DFT results

PBEsol ΔSCF on r2SCAN+rVV10 geometries run on clean (-111) face of HfO2 in the monoclinic phase, surface Hf atom (bonded to 6 O, and to Co of the adsorbate; 1.1 Å below the adsorbate-free surface's top heavy atom) beside intact adsorbed CoCp(CO)2, coverage 0.76 × 10¹⁴ cm⁻² (remark: its lab check passed, but had no case like this; its calibration, in a metal, may not carry over; less sure, as electrons probably drifted into a level that the hole pulls down; less sure for a transition metal in a compound) finished: Hf 4f7/2 BE (vs. E_vac of the adsorbate-free surface, one-point calibration to experiment) = 21.25 eV